DD-r²SCAN run on GaP, Sb_Ga, lowest-energy configuration for each charge state (remark: not checked against measurements) finished: one third of the trace of the isotropic elastic dipole tensor, Tr(P)/3, in the +2 charge state with the Fermi energy at the valence-band edge (positive if the defect expands the lattice) = 7.7 eV
GGA-PBEsol run on fcc Co, Hf_Co (remark: the same calculation in RPBE missed its lab check) finished: elastic dipole P, with P_ij = P δ_ij (positive for expansion of the host) = 12.1 eV